Calculated properties

[LDA on r²SCAN+rVV10 geometries] free-standing (001) slab of polar orthorhombic (Pca21) Hf0.5Zr0.5O2 with 8 cation layers, polar axis c, Hf and Zr in alternate planes, 1×2 cell, with 1 × (O²⁻ added on the positive face and O²⁻ taken off on the negative face) per 53 Å² cell (remark: not checked against measurements; rough, as the bare film leaves this phase): energy change from the bare film (per pair of charges put on the faces, negative if favorable) = 2.716 eV
[HSE06 on r²SCAN+rVV10 geometries] free-standing (001) slab of polar orthorhombic (Pca21) ZrO2 with 6 cation layers, polar axis c, with 1 H2O taken up on each face per 27 Å² cell, faces named by its polarization as cut (remark: the same calculation in r2SCAN+rVV10 missed its lab check; the film left that phase as it relaxed, and what it became depends on the search; rough, as the bare film leaves this phase): energy change from the bare film (per H2O taken up, negative if favorable) = -1.484 eV